| compound | case | theory | remark | result |
|---|---|---|---|---|
| thermal atomic layer deposition of WSi2 from WF6 followed by SiH3N(CH3)2 on the Si-terminated (112) surface of tetragonal WSi2 | doses: 10 Pa for 2 s then 100 Pa for 10 s, with 5 s purges | a mean-field microkinetic model on rev-vdW-DF2 (worse than guessing on published processes) | this model missed its lab check; some by-products' volatility is assumed; saturation is unsure, as dense layers rebuild the surface; self-limited growth, off the film's composition | net growth per cycle (GPC) of Si at 200 °C 2.1 atoms/nm²; net growth per cycle (GPC) of W at 200 °C 1.9 atoms/nm² |
| thermally activated atomic layer deposition of TiSi2 on (111)-oriented, silicon-terminated C54-TiSi2 via consecutive Ti(CH3)Cl3, SiCl4 and H2 exposures | doses: 10 Pa for 2 s then 100 Pa for 10 s then 100 Pa for 10 s, with 5 s purges | a mean-field microkinetic model on RPBE//rev-vdW-DF2 (worse than guessing on published processes) | this model missed its lab check; the model has no sink for the precursor's carbon, so any that stays limits growth; saturation is unsure, as dense layers rebuild the surface; no growth of TiSi2; that may be false, as this functional puts deposition too far uphill | net growth per cycle (GPC) of Si at 100 °C 0.00 atoms/nm²; net growth per cycle (GPC) of Ti at 100 °C 0.00 atoms/nm²; net growth per cycle (GPC) of Si at 200 °C 0.00 atoms/nm²; net growth per cycle (GPC) of Ti at 200 °C 0.00 atoms/nm²; net growth per cycle (GPC) of Si at 300 °C 0.00 atoms/nm²; net growth per cycle (GPC) of Ti at 300 °C 0.00 atoms/nm² |
| thermal atomic layer deposition of TaSi2 from TaCl5 followed by SiH3Cl on the Si-terminated TaSi2(10-12) surface | doses: 10 Pa for 2 s then 100 Pa for 10 s, with 5 s purges | a mean-field microkinetic model on r2SCAN+rVV10//rev-vdW-DF2 (worse than guessing on published processes) | this model missed its lab check; some by-products' volatility is assumed; saturation is unsure, as dense layers rebuild the surface; no growth of TaSi2; that may be false, as this functional puts deposition too far uphill | net growth per cycle (GPC) of Si at 100 °C 0.00 atoms/nm²; net growth per cycle (GPC) of Ta at 100 °C 0.00 atoms/nm²; net growth per cycle (GPC) of Si at 200 °C 0.00 atoms/nm²; net growth per cycle (GPC) of Ta at 200 °C 0.00 atoms/nm²; net growth per cycle (GPC) of Si at 400 °C 0.13 atoms/nm²; net growth per cycle (GPC) of Ta at 400 °C 0.065 atoms/nm² |